First-principles data

Calculations on SrV2O6 (space group Pnma) with r2SCAN+DMFT at 600 K with no U on the anions yield a photon energy at which an insulator's absorption reaches 5 per μm by DMFT of 3.3 eV, a solar absorptance of a 200 nm film by DMFT of 2.7 %, an absorption coefficient at 633 nm by DMFT of 0.0 per μm, a reflectance at 633 nm by DMFT of 16 % and a gap of the paramagnet in DMFT's optics of 3.3 eV.